First-principles data

DFT-HSE06 gives an O vacancy near the interface of SiO2 on GaN(1-100) (3.5 Å into the amorphous SiO2 from interface 2, at a site bonded to 2 Si) (remark: one site in one model; this method missed its lab check) a Fermi-contact term A_iso for Si-29, atom of highest spin density, q = +1 of -1226.7 MHz. rev-vdW-DF2 on r2SCAN+rVV10 geometries gives the reaction Mg-O + H2O → Mg-OH + H-O of one molecule with one Mg-O bond in amorphous MgAl2O4 network (lowest identified by screening such bonds) (remark: the same calculation in r2SCAN+rVV10 missed its lab check on reaction energies; a learned potential made the glass; the search is unsure in glasses with a metal; includes a lasting rearrangement of the glass) an energy of reaction from the separated gas molecule and glass, negative when energetically favored of -0.88 eV. LAK on r2SCAN+rVV10 geometries gives 2H-MoSe2 (space group P63/mmc) with Ta replacing 2% of the Mo atoms (3.2×10²⁰ cm⁻³) (layered bulk, neutral dopants in a periodic supercell, undoped r2SCAN+rVV10 lattice parameters, without SOC) (remark: the same calculation in HSE06 missed its lab check) a hole optical effective mass of 0.983 mₑ and a Drude plasma frequency of 0.673 eV. r2SCAN+rVV10 gives a free-standing (101)-oriented anatase TiO2 film (I41/amd, 6 cation layers thick) (2×1 lateral cell, bare surfaces) (remark: not checked against measurements) a diagonal component of the surface stress tensor along the 7.55 Å cell edge (tension positive) of 2.33 N/m, a surface stress in the in-plane direction orthogonal to the 7.55 Å edge of the surface cell (positive values tensile) of 0.46 N/m and an absolute off-diagonal component of the surface stress tensor, with one axis along the 7.55 Å cell edge of 0.00 N/m. r2SCAN+rVV10 gives the removal of one surface atom as H2O(g) on rearranged form of amorphous SiO2 with OH, after adsorbing 1.4 HCl per nm² (1.45 nm² cell) (remark: not checked against measurements; a rebuilt layer, which a real surface needn't reach; an upper bound; one patch of a glass that a learned potential made) an E_rem, lowest value among the sites found, any ligands sourced from the surface of 0.90 eV. optB88-vdW//rev-vdW-DF2 gives CCN(ads) on Si-terminated WSi2(112), tetragonal phase (remark: the same calculation in rev-vdW-DF2 missed its lab check) a formation energy E_f with respect to gaseous CH4, NH3 and H2 of 3.48 eV. CCSD(T)//ωB97X-D3(BJ) predicts that the electron-induced dipolar dissociation of gaseous FeF(CO) into F⁻ and Fe(CO)⁺ (remark: not checked against measurements) has a thermochemical threshold E_th(0 K) of 9.19 eV. r2SCAN+rVV10 gives Hf0.5Zr0.5O2:Y (Pca2₁, 6.25% cation-site substitution, 1.56% of O sites vacant for charge balance) (film orientation (001), biaxial strain +2%, one Hf15Zr15Y2O63 SQS, switching path: uniform, via tetragonal) (remark: not checked against measurements; the tetragonal structure is no minimum here, so the path may pass by others) a switching barrier E_b of 44.7 meV per formula unit, a ΔE between final and initial polarization states, E_final − E_initial, with dopants kept on their original sites of 14.8 meV per formula unit and a P_s along c (ΔP/2) of 41.9 μC/cm2.